Simulation summary

Formula	Case	Functional	Remark	Isotropic ⁹³Nb hyperfine coupling a [MHz]	Axial ⁹³Nb hyperfine coupling b (A∥ = a + 2b) [MHz]
baddeleyite-type HfO2	(Nb_{Hf}–F_{i}) defect complex, charge +1, spin 1/2, about C1 symmetry, nucleus: Nb with 7 O at 1.90 to 2.28 Å, part of the defect, 3.88 Å from the atom with the most spin	DD-PBE0 on HSE06 geometries	transition-metal guests' couplings missed their lab check	0.64	0.32